First-principles data

r2SCAN+rVV10 predicts that GaTi2VO8 (Pc, monoclinic) has a net magnetization of 0.0 μB/atom.
DFT-r2SCAN gives Nb12InSi4C6Bi (P-6) a net magnetization of 0.0 μB/atom.
DFT-r2SCAN gives La3CoGa2 (P4/mmm, tetragonal) a net magnetization of 0.0 μB/atom.
G0W0@r2SCAN (with r2SCAN's spin-orbit coupling added) predicts that Al7As3S6 (F222, orthorhombic) has a calculated minimum direct band gap (G0W0+SOC) of 3.20 eV and a calculated E_g,dir − E_g (G0W0+SOC) of 0.02 eV.
DFT-HSE06 gives PbGd15O24 (P1, triclinic) a calculated band gap of 2.6 eV.
r2SCAN+rVV10 gives CsNiIr2Te6 (P-31m, trigonal) a formation energy from the elements of -0.4 eV atom⁻¹.
r2SCAN+rVV10 predicts that CsIn2Sb3 (Pm, monoclinic) has a formation energy from the elements of -0.3 eV atom⁻¹.
r2SCAN+rVV10 gives Cs2Sr3Ti4O11F2 (Amm2, orthorhombic) a mass density of 5.18 g/cm3, a decomposition energy (negative if stable) of 17 meV per atom and a cohesion energy of 6.12 eV atom⁻¹.
r2SCAN+rVV10 gives AcCuSb2 (I4/mmm, tetragonal) a bulk modulus B_0 of 69 GPa.
DFT-r2SCAN gives Ta3Co2Ir9Zn4 (Cmmm, orthorhombic) a volume of 14 Å^3/atom.
HSE06 (on a learned potential's structures, which DFT didn't relax again where its forces were small, with any size correction from that potential's own relaxations, and in HSE06's lattice) predicts that orthorhombic lanthanum gallate (ion: O, by: vacancy, directions: 3) (remark: here with no correction for the supercell's size) has an E_m(V_O) for 3D percolation (HSE06) of 0.39 eV.
DFT-r2SCAN predicts that Li3In4N4 (R3m, rhombohedral) has a volume of 14 Å^3/atom.
r2SCAN+rVV10 predicts that NaSbO3·H2O (C2/m, monoclinic) has a formation energy from the elements of -1.5 eV atom⁻¹.
DFT-r2SCAN gives FeCo3Si8 (Pm-3m, cubic) a net magnetization of 0.0 μB/atom.
DFT-r2SCAN predicts that B37N35(100) (Pm, monoclinic) has a specific surface energy of 1.7 J m-2.
DFT-HSE06 gives Zn4PdO6 (C2/m) a calculated smallest valence-to-conduction band separation at the same k-point of 3.06 eV, a calculated band gap including spin-orbit coupling of 2.85 eV, a mass density of 6.51 g/cm3 and a decomposition energy (negative if stable) of 128 meV per atom.
DFT-r2SCAN predicts that Mn3FeSiB4 (Immm) has a mass density of 5.98 g/cm3, a cohesion energy of 5.18 eV atom⁻¹ and a Fermi-level density of states of 0.286 per eV per atom.
r2SCAN+rVV10 predicts that a silver interstitial defect in In2Te2Se (Cc, monoclinic) has a change in cell volume induced by one extra silver atom of 18.6 Å³ and a change in the cell's net magnetic moment due to a single silver interstitial of 0.00 Bohr magnetons.
DFT-r2SCAN predicts that the (001) surface of SrRu2As2 (I4/mmm) has a workfunction of 1.6 eV.
DFT-r2SCAN gives W4As3S8 (P-3, trigonal) a formation energy from the elements of -0.7 eV atom⁻¹.
r2SCAN+rVV10 predicts that yellow indium(I) chloride has a mass density of 4.45 g/cm3, a decomposition energy (negative if stable) of 3 meV per atom and a cohesion energy of 2.99 eV atom⁻¹. In experiments on it, the density is 4.19 g/cm³ (cubic, 298 K) and the cohesive energy is 2.95 eV per atom.
DFT-r2SCAN gives the (10-10) surface of Mg4Zn3O7 (P63) an ionisation energy of 6.1 eV.
DFT-r2SCAN predicts that Mn3N4(100) (Pnma, orthorhombic) has a workfunction of 4.0 eV.
DFT-r2SCAN predicts that Ta29AsN50 (Cm, monoclinic) has a shear modulus G of 103 GPa and a tensile modulus of 270 GPa.